DFT results

At the SCAN+rVV10 level, the (10-10) facet of rhombohedral SrNiCu2 in No. 166 (7.1 Å slab) shows a work function Φ of 3.63 eV.
According to r²SCAN, the (110) facet of cubic MgHfIr2 in No. 225 (8.9 Å slab) has a work function Φ of 4.46 eV.
At the BEEF-vdW level, the (100) surface of LaIr2In2 in I4/mmm (4.3 Å film) shows a work function Φ of 3.99 eV.
According to HSE06, the (10-11) facet of mu-Nb6Ni7 (8.2 Å slab) has a work function Φ of 4.14 eV.
At the r²SCAN level, the (0001) facet of hexagonal Ag3Zn3Al in No. 176 (4.4 Å slab) shows a work function Φ of 4.29 eV.
According to HSE06, the (311) surface of Pt3Al in Pm-3m (4.7 Å film) has a work function Φ of 5.23 eV.
According to HSE06, the (100) surface of CoNi2Au3Sn6 in C2/m (6.3 Å film) has a work function Φ of 4.60 eV.
According to r²SCAN, a (110) surface slab of MnFeAl2 (ca. 8 Å thick, outermost aluminum exchanged for indium) (remark: doubtful) has a work function Φ of 4.12 eV.
At the PBEsol level, the (11-20) facet of trigonal CoNiCu4 in No. 156 (6.2 Å slab) shows a work function Φ of 4.53 eV.
According to HSE06, the (100) facet of tetragonal CoCu3Al5 in No. 119 (6.0 Å slab) (remark: doubtful) has a work function Φ of 4.28 eV.
According to r²SCAN, the (010) facet of monoclinic Sr5AgO6 in No. 12 (5.3 Å slab) has a work function Φ of 1.97 eV.
According to HISS+SOC, a (10-10) surface slab of SrAl (ca. 12 Å thick, outermost aluminum exchanged for gallium) has a work function Φ of 2.68 eV.
According to r²SCAN, the (001) facet of tetragonal MgCo4Sn6 in No. 121 (14.0 Å slab) has a work function Φ of 4.71 eV.
According to PBEsol, the (010) facet of monoclinic Nb5TiC6 in No. 12 (4.7 Å slab) has a work function Φ of 4.04 eV.
According to HSE06, a (001) surface slab of MoIrAl (approximately 11 Å in thickness, {10-10}-oriented in the parent hexagonal frame, copper in place of the outermost aluminum) has a work function Φ of 5.33 eV.
At the PBEsol level, the (001) facet of tetragonal YCu4 in No. 139 (4.4 Å slab) shows a work function Φ of 3.38 eV.